First-principles data

We ran r2SCAN on an O atom (neighbours Ga at 1.85 Å (which has 4 O), In at 2.21 Å (5 O), In at 2.28 Å (5 O), Zn at 2.40 Å (5 O); 3.46 Å from the defect) at an O vacancy holding two H (charge +1; as one H on metal and a hydroxyl; the missing O was bonded to 1 In and 2 Ga; nearest metals Ga at 2.0 Å, Ga at 2.2 Å, In at 2.3 Å, Zn at 2.9 Å and Zn at 3.0 Å) in non-crystalline InGaZnO4 (remark: a learned potential made the glass; it may ionize in a larger cell; this form is never the stable one in HSE06) and found that its s-orbital spin population in the atom's PAW sphere is 0.008 electrons and its α minus β p-electron population in the atom's PAW sphere is 0.027 electrons.

When an O atom (neighbours Ga at 1.81 Å (which has 4 O), Ga at 1.84 Å (4 O), In at 2.45 Å (5 O); 2.97 Å from the defect) at an O vacancy (charge +1; the missing O was bonded to 2 In and 2 Ga; nearest metals In at 2.0 Å, In at 2.4 Å, Ga at 2.4 Å, Ga at 2.7 Å and Zn at 3.1 Å) in amorphous In-Ga-Zn oxide (In:Ga:Zn = 2:3:1) is calculated with LAK on r2SCAN geometries (remark: a learned potential made the glass; it may ionize in a larger cell; this form is never the stable one in HSE06), the s-orbital spin population in the atom's PAW sphere is 0.006 electrons and the α minus β p-electron population in the atom's PAW sphere is 0.039 electrons.